Calculated properties

Cr2Pd2C, (10-11) film, ~7 Å thick, indexed on the ordered crystal's axes, outermost Cr replaced by Fe by DFT (r2SCAN) (remark: doubtful) -> work function Φ 4.62 eV
ordered Ca2Al0.5Ga1.5O5 (space group C2) by N12 (remark: doubtful: it includes the strain energy of another functional's geometry) -> ΔEf -2.55 eV/atom